DFT results

interstitial O near the interface of amorphous Al2O3 on monolayer MoS2, 0.2 Å into the monolayer MoS2 from interface 1, bonded to 1 S at charge 0, bonded to 1 Al + 1 S at charge -2 by HSE06+D3(BJ) (remark: one site in one model; one charge is only metastable; includes a wider rearrangement of the stack; not converged with the cell's size; this method missed its lab check) -> ε(0/-1) − E_VBM (monolayer MoS2) 2.13 eV, (0/-1) transition level below the conduction band minimum of monolayer MoS2 -0.01 eV, ε(0/-1) − E_VBM, a-Al2O3 2.67 eV, trap level (0/-1) below EC of a-Al2O3 2.77 eV, ε(-1/-2) − E_VBM (monolayer MoS2) 2.23 eV, (-1/-2) transition level below the conduction band minimum of monolayer MoS2 -0.11 eV